Calculated properties

formula & space group & theory & remark & formation enthalpy [eV atom⁻¹] \\
\hline
BaSrPt2Ga2 & P-3m1 & LDA & doubtful: it relaxed to a cell whose proportions differ from the given one's by over 8% & -0.81 \\
Na2Li2BaP2 & R-3m & PET-OMAD-S (machine-learned potential) & - & -0.66 \\
CsHF & C2/m & HSE06 & doubtful: it includes the strain energy of another functional's geometry & -1.77 \\
ScTlGeBr6 & P312 & r²SCAN & - & -1.41 \\